{"compound": "SrPt2ZnAl", "space_group": "I-4m2", "method": "DFT-PBEsol", "mean atomic volume [A^3/atom]": 19}
{"compound": "Ti4CdC2P", "space_group": "P-6m2, #187", "method": "DFT-HSE06", "calculated E_gap [eV]": 0.0}
{"compound": "Ge2CSi5", "space_group": "I-4, #82", "method": "DFT-HSE06", "mean atomic volume [A^3/atom]": 18}
{"compound": "CaAu2In", "space_group": "P4/mmm, #123", "method": "AM05", "N(E) within ~0.2 eV of EF [states/eV per atom]": 0.369, "mean carrier speed at the Fermi energy [10⁵ m/s]": 8.866}
{"compound": "BeS", "space_group": "P42/mnm, #136", "system": "uniaxial [001] strain of +1%, laterally clamped", "method": "DFT-r2SCAN", "calculated E_gap [eV]": 3.8, "expt.": "unstrained BeS (F-43m): band gap 5.5 eV"}
{"compound": "MgCdSc8Zr2", "space_group": "I4/mmm, #139", "system": "(110) biaxial strain, ε = +1.6%", "method": "DFT-r2SCAN", "mean atomic volume [A^3/atom]": 24}
{"compound": "LiBa2AgP2", "space_group": "P-6m2, #187", "system": "lattice parameters set to LiBa2AgAs2 values", "method": "DFT-HSE06", "calculated E_gap [eV]": 1.3}
{"compound": "Ga3AlP3N", "space_group": "Pm, #6", "method": "DFT (LDA)", "remark": "doubtful: it includes the strain energy of another functional's geometry", "Ga3AlP4–Ga3AlN4 mixing energy (Pm endmembers as reference) [meV per atom]": 114.5}
{"compound": "AgHg2GaSe2S2", "space_group": "Fmm2, #42", "method": "DFT-HSE06", "mean atomic volume [A^3/atom]": 26}
{"compound": "Ga5N2P3", "space_group": "R3m, #160", "method": "PET-MAD-S 1.6+D3(BJ) (machine-learned potential)", "remark": "without LO-TO splitting", "highest Γ-point phonon frequency [cm^-1]": 651}
{"compound": "Ag2GaAlO4", "space_group": "P-6m2", "method": "TASK", "average electron effective mass [m0]": 0.53}
{"compound": "NbTiMo4", "space_group": "P3m1", "method": "DFT-HSE06", "calculated E_gap [eV]": 0.0}
{"compound": "Sn3Si7", "space_group": "I-4m2, #119", "method": "DFT-PBEsol", "mean atomic volume [A^3/atom]": 24}
{"compound": "W2TiSi2C5", "space_group": "R3m, #160", "method": "PET-MAD-S 1.6 (machine-learned potential)", "C44 [GPa]": 77.48, "Voigt-Reuss-Hill Poisson ratio ν_VRH": 0.298, "polycrystalline longitudinal sound velocity [km s⁻¹]": 6.685, "transverse acoustic velocity vT in polycrystalline form [km s⁻¹]": 3.585, "ΘD (elastic) [K]": 524.1}
{"compound": "TaNbRu4Pt2", "space_group": "I4/mmm", "method": "DFT-r2SCAN", "mean atomic volume [A^3/atom]": 15}
{"compound": "GaAl3P2As2", "space_group": "Pmm2, #25", "system": "P = 4.5 GPa", "method": "TASK", "calculated E_gap [eV]": 2.2}
{"compound": "BaRuNiAs2", "space_group": "I-4m2, #119", "method": "DFT-HSE06", "ΔEf [eV atom⁻¹]": -0.7}
{"compound": "K2ThCl4IBr", "space_group": "Cm, #8", "method": "DFT-HSE06", "remark": "doubtful: two programs disagree under PBEsol", "unit-cell parameter a [Å]": 14.63}
{"compound": "Al2B3N5", "space_group": "I-4m2, #119", "system": "(100) biaxial strain, ε = -2%", "method": "DFT-PBEsol", "lowest optical phonon frequency at Γ (imaginary shown as negative) [cm^-1]": 199.9}
{"compound": "BaCdPt2Ga", "space_group": "I-4m2, #119", "method": "HSEsol", "lowest optical phonon frequency at Γ (imaginary shown as negative) [cm^-1]": 61.04}
{"compound": "Ba4Te3O", "space_group": "Pm-3m, #221", "method": "DFT-PBEsol", "mean atomic volume [A^3/atom]": 38}
{"compound": "BaSr3AsSe2I", "space_group": "Pm, #6", "method": "PET-OMat-S+D3(BJ) (machine-learned potential)", "K0 [GPa]": 37}
{"compound": "Au2Ni3", "space_group": "I4/mmm", "system": "at 3 GPa", "method": "DFT-r2SCAN", "mean atomic volume [A^3/atom]": 13}
{"compound": "BaSiF6", "space_group": "R-3", "method": "DFT-PBEsol", "ΔEf [eV atom⁻¹]": -3.5, "expt.": "BaSiF6 (R-3m): formation enthalpy -2894 kJ/mol (298 K)"}